Formula, Space group, Method, Result
Ba6IrF, R-3, r2SCAN, resistivity–mean free path product along the worst axis 68.7 ×10⁻¹⁶ Ω m²
Np₂ClF₆, "Immm, no. 71", r²SCAN+U, resistivity–mean free path product along the worst axis 884 ×10⁻¹⁶ Ω m²; spin polarization P of the electric current 100 %
Y2Sc2Ga2O, I4/mmm, r2SCAN, resistivity–mean free path product along the worst axis 91.2 ×10⁻¹⁶ Ω m²
SrAu, Cmcm, r2SCAN, resistivity–mean free path product along the worst axis 22.7 ×10⁻¹⁶ Ω m²